monoclinic VMn2Se3 (space group Pm), neutral Mn self-interstitial, 24-atom cell | HSE06 (remark: doubtful) | net spin moment of the cell: 5 μB
rhombohedral RbAcIn2Br6 (space group R3), Mg atom occupying an In lattice site (site 1 of 2), 1 in 6 | r2SCAN | net spin moment of the cell: 1 μB | largest spin moment on one atom: 0.175 μB
cubic InCr4NiSe8 (space group F-43m), neutral In self-interstitial, 28-atom cell | PBEsol+DMFT | largest lasting moment of a d shell in the paramagnet: 3.403 μB | largest instantaneous moment of a d shell: 3.610 μB
orthorhombic Sc4BiTe2S (space group Pmmm) | r2SCAN | volume: 24.0 Å³ per atom
orthorhombic W2TiMoS8 (space group Pmm2), P atom occupying a S lattice site (next to 2 Mo and 1 W), 1 in 32 | HSE06+D3(BJ) | density of states within about 0.4 eV of the Fermi level: 0.196 states/eV per atom
orthorhombic In2Al2NP3 (space group Pmm2) | HSE06 | calculated widest gap near the Fermi level: 0.825 eV | calculated gap between filled and empty levels: 0.825 eV
RbMnCl3 (space group Pm-3m), neutral Mn vacancy, 40-atom cell | PBEsol+DMFT | largest lasting moment of a d shell in the paramagnet: 4.830 μB | largest instantaneous moment of a d shell: 4.846 μB
rhombohedral KScSeTe (space group R3m), neutral missing Se atom, 28-atom cell | DD-RSH-CAM (remark: doubtful: the moment doesn't fit the electron count, so bands are partly filled on this k-mesh) | calculated widest gap near the Fermi level: 1.092 eV | calculated gap between filled and empty levels: 0.000 eV | net spin moment of the cell: 0.750 μB | largest spin moment on one atom: 0.064 μB